Calculated properties

| Formula | Case | Functional | Remark | Thermodynamic energy threshold E$_{thr}$ at 0 K [eV] |
|---|---|---|---|---|
| gas-phase dissociative electron attachment e⁻ + Ru(EtCp)(dmpd) → Ru(dmpd)⁻ + EtCp | dmpd: 2,4-dimethylpentadienyl | ωB97M-V//ωB97X-D3(BJ) | not checked against measurements | 4.91 |